Task: estimate the PBEsol result for Fe3 Ni5 in #166 (P = 2.5 GPa).
Answer: mean density of states in a window of roughly ±0.2 eV centred on E<sub>F</sub> 0.890 states/eV per atom, DOS spin polarization near E<sub>F</sub> -44.79 % and maximum spin magnetic moment on a single atom 2.453 μ_B

Q: What does r2SCAN+D4 give for Bi2 S4 Sr3 Te2 in #166?
A: The theoretical E<sub>gap</sub> is 1.38 eV.

Task: estimate the HSE06 result for Ag4 Cd2 Ge1 S8 Si1 in #6.
Answer: shortest center-to-vertex distance in the Si coordination polyhedron 2.125 Å and longest Si bond length in the first coordination shell 2.142 Å

Q: What does r2SCAN+rVV10 give for Mo2 Nb1 Te6 in #187 (remark: doubtful: two programs disagree under rev-vdW-DF2)?
A: The length of lattice vector c is 21.89 Å.

Task: estimate the r2SCAN result for Fe3 Rh1 Ta4 in #123 (+1.5% [100]/[001] shear strain).
Answer: total magnetic moment per atom 0.52 μB/atom

Q: What does PBEsol give for Al3 Nb2 Ni1 in #166?
A: The ΔH<sub>f</sub> is -0.50 eV per atom.

Task: estimate the r2SCAN result for PtSn4-type IrSn<sub>4</sub> (uniaxial strain ε = -2% along [001]) (remark: doubtful).
Answer: mean density of states in a window of roughly ±0.2 eV centred on E<sub>F</sub> 0.350 states/eV per atom and energy relative to the unstrained structure 3.589 meV atom⁻¹

Q: What does r2SCAN+rVV10 give for Hf2 S8 Ta1 V1 in #156?
A: The theoretical E<sub>gap</sub> is 0.00 eV.

Task: estimate the PBEsol result for B2 Fe5 Pb1 in #140.
Answer: theoretical E<sub>gap</sub> 0.00 eV

Q: What does SG4 give for C1 Hf1 Ta2 in #65 (+3% axial strain along [100] at fixed cross-section)?
A: The mean density of states in a window of roughly ±0.2 eV centred on E<sub>F</sub> is 0.529 states/eV per atom, the mean Fermi velocity ⟨v<sub>F</sub>⟩ is 4.095 10⁵ m/s, the energy relative to the unstrained structure is 15.44 meV atom⁻¹ and the uniaxial stress (+ tensile, − compressive) is 10.13 GPa.

Task: estimate the HSE06 result for rhombohedral BiAlO3 in R3c (-0.5% biaxial strain in the (11-20) plane).
Answer: atomic volume 11.0 Å³ per atom

Q: What does r2SCAN give for Cd6 Pb2 S1 Se7 in #8 (remark: doubtful: the gap is so narrow that the bands may be inverted)?
A: The directionally averaged hole effective mass (harmonic mean) is 0.446 m_0.